DFT results

At the MACE-MPA-0 (machine-learned potential) level, Cr2Pd2C (R-3m) (remark: without LO-TO splitting) shows a maximum zone-center phonon frequency (no LO-TO splitting) of 576 1/cm.
At the DFT-PBEsol level, the (100) face of tetragonal PtIr₃ (No. 139) (5.8 Å thick layer) shows a work function Φ of 5.6 eV.
At the DFT-HSE06 level, the (110) face of tetragonal V₂Ta₃C₅ (No. 139) (4.3 Å thick layer) shows a near-Fermi-level density of states (DOS, window half-width ≈ 0.2 eV) of 0.298 states/eV per atom.
At the HSE12s level, the (0001) face of trigonal Pd₆La₂B (No. 164) (15.9 Å thick layer) shows a work function Φ of 3.8 eV.
At the DFT-PBEsol level, tetragonal Al₂Ru₃Mo (No. 123) shows a near-Fermi-level density of states (DOS, window half-width ≈ 0.2 eV) of 0.654 states/eV per atom.
At the DFT-r2SCAN level, La2CoPtO6 (P21/c) shows a total magnetic moment per atom of 0.3 μB/atom.
According to r2SCAN+SOC, trigonal IrNaRb₂Cl₆ (No. 164) has a volume per atom of 29 Å³ per atom.
At the DFT-HSE06 level, the (112̄0) face of rhombohedral ordered Mg₀.₂₅Cd₀.₇₅S₀.₅Se₀.₅ (No. 160) (8.4 Å thick layer) shows a surface energy γ of 0.4 J m⁻².